First-principles data

Q: What does r2SCAN+rVV10//rev-vdW-DF2 give for the breakup of surface-bound TiNI into an adsorbed TiN fragment and one iodine adatom on the nitrogen/titanium-terminated (100) face of TiN (remark: this method puts whole depositions too far uphill)?
A: The ΔE of reaction with adsorbates at infinite separation is 1.12 eV.

Q: What does r2SCAN+rVV10 give for NaCl-type AlN with Sc substituting 8.33% of the cations (fully relaxed Al44Sc4N48 supercell, one special quasi-random structure)?
A: The average Bader charge per Al atom is 2.54 e, the average Bader charge per Sc atom is 1.89 e and the average Bader charge per N atom is -2.49 e.